## YScAg2S4 (space group Cmm2)
HSE06 results
mean distance from Sc to its 6 nearest neighbours: 2.647 Å